Compound, System, Theory, Remark, Result
amorphous 2:1:2 indium-gallium-zinc oxide, "O vacancy holding one H (charge 0; as H on metal; the missing O was bonded to 2 In and 1 Zn; nearest metals Zn at 1.8 Å, In at 2.2 Å, In at 2.3 Å, Zn at 2.9 Å and Ga at 3.5 Å)", r²SCAN, not checked against measurements; a learned potential made the glass; it may ionize in a larger cell; this form is never the stable one in HSE06, "standard deviation of the whole ESR pattern from In, Ga and H hyperfine splittings 247.9 mT; standard deviation of the whole ESR pattern from In, Ga and H hyperfine splittings (without the nucleus that adds most) 81.7 mT; participation ratio of the spin (as a share of a cell of about 160 atoms) 0.052"
amorphous In-Ga-Zn oxide (In:Ga:Zn = 4:1:1), "O vacancy with one H 2.0 Å away (charge 0; as H on metal; the missing O was bonded to 3 In and 1 Zn; the metals nearest to the vacant site are In at 1.9 Å, Ga at 1.9 Å, In at 2.5 Å, In at 3.0 Å and Zn at 3.0 Å)", HSE06 on r²SCAN geometries, not checked against measurements; a learned potential made the glass; the structure isn't a minimum in HSE06; it may ionize in a larger cell; this form is never the stable one in HSE06, "standard deviation of the whole ESR pattern from In, Ga and H hyperfine splittings 143.1 mT; standard deviation of the whole ESR pattern from In, Ga and H hyperfine splittings (without the nucleus that adds most) 45.6 mT; participation ratio of the spin (as a share of a cell of about 170 atoms) 0.049"
amorphous InGaZnO₄ cooled from the melt at 270 K/ps, "O vacancy holding one H (charge 0; as H on metal; the missing O was bonded to 1 In and 3 Zn; nearest metals Zn at 1.9 Å, Zn at 2.1 Å, Zn at 2.3 Å, In at 2.5 Å and Ga at 3.7 Å)", LAK on r²SCAN geometries, not checked against measurements; a learned potential made the glass; the structure isn't a minimum in HSE06; this form is never the stable one in HSE06, "standard deviation of the whole ESR pattern from In, Ga and H hyperfine splittings 577.0 mT; standard deviation of the whole ESR pattern from In, Ga and H hyperfine splittings (without the nucleus that adds most) 20.1 mT; participation ratio of the spin (as a share of a cell of about 170 atoms) 0.032"
amorphous indium zinc oxide with an atomic In:Zn ratio of 5:1, interstitial H (charge 0; with a neutral H atom or a hole on O), HSE06 on r²SCAN geometries, not checked against measurements; a learned potential made the glass; such forms are almost never the stable ones; most sites ionize in HSE06, "standard deviation of the whole ESR pattern from In, Ga and H hyperfine splittings (mean over 4 sites) 33.0 mT; standard deviation of the whole ESR pattern from In, Ga and H hyperfine splittings (lowest of 4 sites) 21.7 mT; standard deviation of the whole ESR pattern from In, Ga and H hyperfine splittings (highest of 4 sites) 51.4 mT; scatter (1σ) of the standard deviation of the whole ESR pattern from In, Ga and H hyperfine splittings (over 4 sites) 12.8 mT"